Simulation summary

Q: What does optB88-vdW//rev-vdW-DF2 give for COOH on the (10-11) surface of ruthenium (remark: the same calculation in rev-vdW-DF2 missed its lab check)?
A: The formation energy (against H2O(g), CH4(g) and H2(g)) is 0.75 eV.

Q: What does HISS give for a near-interface N dangling bond back-bonded to three Ga atoms in HfO2/GaN(0001) (1.1 Å into the GaN from interface 2, the N face, (000-1), of GaN against HfO2, total charge 0, reaction: N• + H2 → N-H + H) (remark: one path at one site in one model; the released atom ends up bonded, not free; may include a change elsewhere in the stack; not checked against measurements)?
A: The energy of the transition state relative to the neutral dangling bond alone and H2 in the gas is 0.81 eV, the energy of the final state relative to the neutral dangling bond alone and H2 in the gas is -0.73 eV and the reaction energy from separated reactants to separated products is -0.11 eV.

Q: What does ωB97M-V//ωB97X-D3(BJ) give for the gas-phase dissociative ionization e⁻ + Si(OH)(OMe)2 → Si(OH)(OMe) + OCH3⁺ (rearranged) + 2 e⁻ (remark: not checked against measurements)?
A: The thermochemical threshold energy at 0 K is 9.79 eV.

Task: estimate the LAK on r²SCAN geometries result for a hydroxyl's O at interstitial H (charge +1) in amorphous oxide with a metal composition of In:Ga:Zn = 1:3:2 (remark: such values missed their lab check; a learned potential made the glass).
Answer: size of the quadrupole coupling C_Q of ¹⁷O (mean over 21 sites) 5.83 MHz, size of the quadrupole coupling C_Q of ¹⁷O (lowest of 21 sites) 3.07 MHz, size of the quadrupole coupling C_Q of ¹⁷O (highest of 21 sites) 7.11 MHz, scatter (1σ) of the size of the quadrupole coupling C_Q of ¹⁷O (over 21 sites) 1.14 MHz, size of the quadrupole coupling C_Q of ¹⁷O (mean over the 4 sites where it's bonded to 1 In and 1 Ga) 6.00 MHz and size of the quadrupole coupling C_Q of ¹⁷O (mean over the 3 sites where it's bonded to 1 In, 1 Ga and 1 Zn) 5.99 MHz

Q: What does transition-state theory on rev-vdW-DF2//r²SCAN+rVV10 give for the reaction O-H* + Hf(MeCp)2Me2 → O-Hf(MeCp)2Me* + CH4 (Hf(MeCp)2Me2 = dimethylbis(methylcyclopentadienyl)hafnium) at a full inhibitor layer of (dimethylamino)trimethylsilane (bound by SiMe3(NMe2) + H* → SiC3H9* + C2H7N; 2.8 per nm²) on OH-terminated amorphous SiO2 (4.1 OH nm⁻²) (surface cell area 1.45 nm², p = 10 Pa) (remark: not checked against measurements; a spectator ligand has slipped on or left its metal; from a constrained structure, not a true saddle; one patch of a glass that a learned potential made; the slab has a lower form; with estimated vibrations)?
A: The log10 of the net rate per site in s⁻¹, ignoring competing reactions (150 °C) is -25.2, the log10 of the net rate per site in s⁻¹, ignoring competing reactions (250 °C) is -20.8 and the log10 of the net rate per site in s⁻¹, ignoring competing reactions (350 °C) is -17.9.

Task: estimate the r²SCAN result for polar orthorhombic (Pca21) Hf0.5Zr0.5O2 with Ti on 12.5% of the cation sites (at zero stress, single quasirandom Hf14Zr14Ti4O64 supercell without domain walls, tensor axes: 1 long axis, 3 along P (P = 0 in fluorite)) (remark: not checked against measurements; uncertain, as one strain is very soft; functionals disagree widely).
Answer: piezoelectric constant d33 -3.4 pm/V

Q: What does CCSD(T)//ωB97X-D3(BJ) give for the gas-phase ion-pair formation e⁻ + Si(OH)(OMe)2 → Si(OMe)2⁺ + OH⁻ + e⁻ (remark: not checked against measurements)?
A: The thermochemical threshold energy at 0 K is 10.18 eV.

Task: estimate the r²SCAN on HSE06 geometries result for substitutional S on the O site in ZnGaInO4 (P2/m, #10) (Ga and Zn ordered in rows, charge +3, spin 1/2, on the O site with 3 In and 1 Zn at a mean 2.12 Å, about C1 symmetry, nucleus: Zn with 3 O at 1.85 to 1.99 Å and 1 S at 2.37 Å, 2.37 Å from the atom with the most spin) (remark: this charge is never the stable one).
Answer: net spin on the atom (in its Voronoi cell) 0.037 electrons